First-principles data

monoclinic Sr2AcNbO6 (space group P21/c) by r²SCAN → ⟨V_Bader⟩(Sr) 17.0 Å³, ⟨V_Bader⟩(Ac) 21.3 Å³, ⟨V_Bader⟩(Nb) 9.0 Å³, ⟨V_Bader⟩(O) 15.2 Å³
hexagonal ZrTiGa (space group P63/mmc) by r²SCAN → ⟨V_Bader⟩(Zr) 17.3 Å³, ⟨V_Bader⟩(Ti) 13.2 Å³, ⟨V_Bader⟩(Ga) 23.3 Å³
Cs3Gd2Br9 (space group R-3c) by r2SCAN+rVV10 → ⟨V_Bader⟩(Cs) 39.4 Å³, ⟨V_Bader⟩(Gd) 17.1 Å³, ⟨V_Bader⟩(Br) 39.8 Å³
triclinic NaYbF4 (space group P1) by r²SCAN → ⟨V_Bader⟩(Na) 8.1 Å³, ⟨V_Bader⟩(Yb) 11.2 Å³, ⟨V_Bader⟩(F) 12.7 Å³
Fe13Ge2 (space group P-1) by r²SCAN → ⟨V_Bader⟩(Fe) 11.5 Å³, ⟨V_Bader⟩(Ge) 14.8 Å³
triclinic KLi2SnF8 (space group P-1) by r²SCAN → ⟨V_Bader⟩(K) 19.7 Å³, ⟨V_Bader⟩(Li) 3.2 Å³, ⟨V_Bader⟩(Sn) 9.2 Å³, ⟨V_Bader⟩(F) 15.7 Å³
rhombohedral barium hexafluoroiridate(IV) (space group R-3) by r²SCAN → ⟨V_Bader⟩(Ba) 23.0 Å³, ⟨V_Bader⟩(Ir) 12.1 Å³, ⟨V_Bader⟩(F) 13.2 Å³
V3O4F2 (space group Pmn21) by r2SCAN+U → ⟨V_Bader⟩(V) 7.6 Å³, ⟨V_Bader⟩(O) 12.3 Å³, ⟨V_Bader⟩(F) 11.5 Å³